{"formula": "Zn₂AlNO₂ (100)", "sg": "Cmc2₁, no. 36", "case": "9.5 Å film", "xc": "PBEsol+D3(BJ)", "CBM depth below vacuum [eV]": 3.7}
{"formula": "Cd3ZnS3Se", "sg": "Cm", "case": "(010) surface, 8.1 Å film", "xc": "HISS", "CBM depth below vacuum [eV]": 3.7}
{"formula": "β-AgGaO₂ (100)", "case": "5.5 Å film", "xc": "LDA", "CBM depth below vacuum [eV]": 5.4}
{"formula": "Sc₄TiO₄Se₄ (100)", "sg": "C2/m, no. 12", "case": "13.1 Å film", "xc": "HSE06", "remark": "doubtful", "CBM depth below vacuum [eV]": 3.8}